crystal, symmetry, system, functional, remark, result
monoclinic Nb2Pt3, No. 12, "Fe replacing Pt (Fe(Pt)) (next to 8 Nb and 4 Pt), 1 of 21 replaced", r2SCAN, -, density of states within about 0.4 eV of the Fermi level 0.638 states/eV per atom
Sc3InO2, Pmmn, "neutral In-on-Sc antisite (12-fold site), 24-atom cell, from the pure elements", r2SCAN+rVV10, -, formation energy 2.67 eV
α-PbO2, Pbcn, "F substituting for O, 1 in 16", r2SCAN, -, lattice constant a 5.071 Å; lattice constant b 5.996 Å; lattice constant c 5.534 Å; mean distance from the doped site to its 3 nearest neighbours 2.328 Å; change in volume per atom 2.246 %
AsNbO4, P-1, "neutral Cu interstitial, 36-atom cell", SOGGA, "doubtful: the moment doesn't fit the electron count, so bands are partly filled on this k-mesh", net spin moment of the cell 0.689 μB; largest spin moment on one atom 0.160 μB
fct CoPt, -, "Hf replacing Co (Hf(Co)), 1 of 16 replaced", r2SCAN, -, density of states within about 0.4 eV of the Fermi level 0.757 states/eV per atom; spin polarisation near the Fermi level -61.23 %; net spin moment of the cell 36.01 μB; largest spin moment on one atom 2.235 μB
tetragonal Hf2Ga2Al, No. 127, "Ti replacing Hf (Ti(Hf)), 1 of 16 replaced", r2SCAN, -, lattice constant a 6.635 Å; lattice constant c 3.998 Å; mean distance from the doped site to its 15 nearest neighbours 3.089 Å; change in volume per atom -0.517 %
tetragonal NaMnBi, No. 129, "Sn replacing Bi (Sn(Bi)), 1 of 8 replaced", HSE06, doubtful: it includes the strain energy of another functional's geometry, substitution energy 1.30 eV
cubic SnS2, No. 227, -, r2SCAN, -, volume 23.6 Å³ per atom
cubic HfRhPdSn, No. 216, "neutral Hf vacancy (V(Hf)), 32-atom host supercell", r2SCAN+rVV10, -, density of states within about 0.4 eV of the Fermi level 0.572 states/eV per atom
rhombohedral ZnInAsSe, No. 160, -, PET-OMat-S (machine-learned potential), -, volume 26.9 Å³ per atom
HfZr2Ti5N4, Pmm2, "C substituting for N (next to 1 Hf and 5 Ti), 1 in 12", r2SCAN, -, lattice constant a 3.140 Å; lattice constant b 7.381 Å; lattice constant c 7.146 Å; mean distance from the doped site to its 6 nearest neighbours 2.163 Å; change in volume per atom 0.487 %
tetragonal Sr3Ca4Zn, No. 123, "(110) facet, 8.2-Å-thick slab", HSE06, -, computed band gap 0.00 eV